First-principles data

compound; system; functional; remark; lower limit of log10(uptake rate on Cu(111) / uptake rate on hydroxylated Si3N4) at 150 °C; lower limit of log10(uptake rate on Cu(111) / uptake rate on hydroxylated Si3N4) at 250 °C; lower limit of log10(uptake rate on Cu(111) / uptake rate on hydroxylated Si3N4) at 350 °C; upper limit of log10 of the uptake rate on Cu(111) over that on hydroxylated Si3N4 at 150 °C; upper limit of log10 of the uptake rate on Cu(111) over that on hydroxylated Si3N4 at 250 °C; upper limit of log10 of the uptake rate on Cu(111) over that on hydroxylated Si3N4 at 350 °C
clean Cu(111) vs. β-Si3N4(0001) bearing 6.0 OH/nm² and 6.0 NH/nm²; initial uptake of methoxo(methyl)bis(methylcyclopentadienyl)hafnium with no inhibitor, at 10 Pa precursor; transition-state theory on rev-vdW-DF2//r2SCAN+rVV10 (no better than guessing on published processes); "this method missed its lab check on sticking probabilities; first steps on ideal surfaces, not a film's selectivity; the limits are for a further step that takes 1 s or no time; the slab has a lower form; this approach missed its lab check on selectivity; uptake on Cu(111) may be too high; uptake on hydroxylated Si3N4 may be too low"; -7.8; -6.7; -5.8; 0.5; 0.0; -0.2